DFT results

With r2SCAN with semicore states, we obtain for an In atom (bonded to 5 O at 2.06 to 2.23 Å) in low-density amorphous structure of InGaZnO₄ at 4.75 grams per cubic centimetre (defect-free, melt-quenched sample 3) (remark: such values missed their lab check, which had only other elements; a learned potential made the glass) a quadrupole coupling C_Q of ¹¹⁵In of -182 MHz.
With CCSD(T)//ωB97X-D3(BJ), we obtain for the gas-phase dissociation SnH2(iPr) → SnH(iPr) + H (remark: not checked against measurements) a bond dissociation energy at 0 K of 2.01 eV.
Calculations on a C atom (in C4H10AlO; bonded to 3 H and C; C-C 1.51 Å) of reacted AlMe2(OiPr) (split into C4H10AlO (on Ir and O) and CH3 (on O)) on (2×2)-O_fcc/Ir(111) at θ_O = 0.25 (at a coverage of 0.98/nm²) with PBEsol ΔSCF on r2SCAN+rVV10 geometries (remark: its lab check passed, but had no case like this; other products may be lower) yield a core-level C 1s binding energy (from the Fermi level, calibrated to one measured line) of 283.92 eV.
With r2SCAN meta-GGA, we obtain for a Zn atom (bonded to 4 O; 3.25 Å from the defect) at an O vacancy holding one H (charge +1; as H on metal; the missing O was bonded to 2 In, 1 Ga and 1 Zn; nearest metals In at 1.8 Å, Zn at 2.2 Å, Ga at 2.2 Å, In at 2.5 Å and Zn at 3.4 Å) in amorphous In-Ga-Zn oxide (In:Ga:Zn = 1:3:6) (remark: not checked against measurements; a learned potential made the glass; includes a lasting rearrangement of the glass; without the cell's charged background, about 0.2 eV higher per unit of positive charge; with the core hole its sign may differ) an initial-state Zn 1s binding-energy shift (relative to its element's mean in the defect-free film) of -0.04 eV and an initial-state Zn 1s binding-energy shift (relative to the same atom without the defect) of 0.02 eV.
With r2SCAN+rVV10//rev-vdW-DF2, we obtain for CH3F adsorbed on Ru(0001) (remark: the same calculation in rev-vdW-DF2 missed its lab check on binding energies) a harmonic free energy of adsorption at 10 Pa (200 °C) of 0.61 eV, a harmonic free energy of adsorption at 10 Pa (300 °C) of 0.80 eV and a harmonic free energy of adsorption at 10 Pa (400 °C) of 1.00 eV.
Calculations on wurtzite AlN alloyed with In at 25% of cation sites, where In-containing and In-free basal cation planes alternate (lowest unconstrained ferroelectric switching pathway identified for 48 f.u., Al₃₆In₁₂N₄₈ supercell, zero external stress) with r2SCAN+rVV10 (remark: not checked against measurements) yield a switching barrier of 104.3 meV per formula unit.
Calculations on an added Hf atom (bonded to 6 O at 1.97 to 2.82 Å; 1.7 Å into the amorphous InGa3Zn2O8 from the interface) at Hf on Ga's site with added H (charge +2; 2.5 Å into the amorphous InGa3Zn2O8 from the interface) in a stack of amorphous Al₂O₃/amorphous InGa₃Zn₂O₈ heterostructure with HSE06 ΔSCF (remark: atoms' shifts narrowly missed their lab check; one small model of the interface; includes a wider rearrangement of the stack) yield a difference of the Hf 4f binding energy from that of gaseous HfF4 (the solid's counted from the valence band maximum of amorphous InGa3Zn2O8, and the gas's from the vacuum level) of -10.90 eV.
With transition-state theory on optB88-vdW//r2SCAN+rVV10, we obtain for the reaction [C2H3O2]* + MoO2(acac)2 → acac* + [C2H3O2]MoO2(acac) (MoO2(acac)2 = bis(acetylacetonato)dioxomolybdenum) at a full inhibitor layer of acetic acid (bound by AcOH + NH2* → C2H3O2* + NH3; 4.3 per nm²) on amorphous Si₃N₄ surface with 4.3 NH₂ nm⁻² and 4.3 NH nm⁻² (A = 1.16 nm², P = 10 Pa) (remark: not checked against measurements; a higher saddle may lie on the way; from a constrained structure, not a true saddle; its edge-sharing tetrahedra may be unusually reactive; one patch of a glass that a learned potential made; the slab has a lower form; with estimated vibrations) a log10 of the rate constant of the reaction from the adsorbed state in s⁻¹ (250 °C) of -18.2.
Calculations on the gas-phase dissociation Ru(iPrCp)⁺ → Ru⁺ + iPrCp with ωB97M-V//ωB97X-D3(BJ) (remark: not checked against measurements; an atom's spin-orbit lowering may be too small) yield a dissociation energy at 0 K of 4.69 eV.
Calculations on an In atom (bonded to 5 O; 3.90 Å from the defect) at interstitial H (charge -1; as H on metal; nearest metals In at 1.7 Å, In at 2.4 Å, In at 3.1 Å, Zn at 3.3 Å and Zn at 3.6 Å) in a-InGaZnO (In:Ga:Zn = 4:2:3) with HSE06 on r2SCAN geometries (remark: such values missed their lab check, which had only other elements; a learned potential made the glass; usually not the lowest form at this charge) yield a quadrupole coupling C_Q of ¹¹⁵In of -229 MHz.
With scalar-relativistic r2SCAN, we obtain for an isolated pair of neutral Rb and La atoms (lowest electronic state found) an energy of the next electron configuration found above the lowest (1.1 Å apart) of 0.19 eV, an energy of the next electron configuration found above the lowest (1.2 Å apart) of 0.04 eV, an energy of the next electron configuration found above the lowest (1.3 Å apart) of 0.03 eV, an energy of the next electron configuration found above the lowest (1.4 Å apart) of 0.25 eV, an energy of the next electron configuration found above the lowest (1.5 Å apart) of 0.15 eV and an energy of the next electron configuration found above the lowest (1.6 Å apart) of 0.23 eV.
Calculations on the aqueous oxidation of the Si-Si bond of SiH(GeH3)2-SiH3 (a cluster model of SiGe) by H2O2 (3 further explicit waters, etchant at 1 mol/L, one-step oxidation) with B3LYP-D4/C-PCM (remark: this method missed its lab check) yield a Gibbs energy rise at 25 °C (between the two points that set ωB97M-V's barrier) of 132.7 kJ/mol.
Calculations on the gas-phase reaction MoO2Cl2(AsH3) → MoO2Cl2 + AsH3 with ωB97M-V//PBE0-D3(BJ) (remark: this method missed its lab check) yield a bond dissociation enthalpy at 298 K of 7.8 kJ/mol, a Gibbs energy of reaction at 298 K and 1 bar of -30 kJ/mol, a Gibbs energy of reaction at 500 K and 1 bar of -58 kJ/mol and a Gibbs energy of reaction at 700 K and 1 bar of -86 kJ/mol.
With ωB97M-V//r2SCAN+rVV10, we obtain for the ligand transfer O* + Hacac → O-H* + acac*, which hands acac to a top Si atom (originally bonded to 4 O) on a-SiO₂ carrying 1.4 free OH nm⁻² (surface unit cell of 1.45 nm²) (remark: not checked against measurements; one patch of a glass that a learned potential made; the site is in a strained three-membered ring; the surface is metastable, as it has a lower form) an adsorption energy before reaction (negative if bound) of -1.70 eV, a reaction energy (from the separated reactants to the product) of -1.25 eV and a reaction energy (from the separated reactants to the product, in the surface's lowest form found) of -1.59 eV.
Calculations on interstitial B at the Σ5 (310)[001] symmetric tilt grain boundary in bcc Mo (0.31 nm² of GB area per B atom, stretched perpendicular to the GB plane at 0 K, in-plane lattice parameters fixed, bicrystal of 52 sites, 5.2 Å minimum width, GBs 13 Å apart, strain measured from the undoped bicrystal length, tension taken as positive) with DFT (PBEsol) yield a normal stress (at 0% strain) of -4.6 GPa, a normal stress (at 3% strain) of 8.2 GPa, a normal stress (at 6% strain) of 18.6 GPa, a normal stress (at 9% strain) of 26.5 GPa, a normal stress (at 12% strain) of 30.9 GPa and a normal stress (at 15% strain) of 33.3 GPa.
With r2SCAN meta-GGA, we obtain for Mn_Rh at the ISF on the (111) plane in Rh (elemental rhodium) (#225) a magnetic moment of Mn (on the site nearest the fault plane) of 3.67 μB and a magnetic moment of Mn (far from the fault) of 3.62 μB.